{"formula": "Al2Cu2NbTa", "sg": "Amm2, no. 38", "xc": "r²SCAN", "electric field gradient V_zz at Ta [×10²¹ V/m²]": -6.48, "asymmetry parameter of the electric field gradient at Ta": 0.34, "magnitude of e²qQ/h at the Ta site [MHz]": 496, "max. NQR freq. (Ta) [MHz]": 105, "electric field gradient V_zz at Nb [×10²¹ V/m²]": -1.61, "asymmetry parameter of the electric field gradient at Nb": 0.35}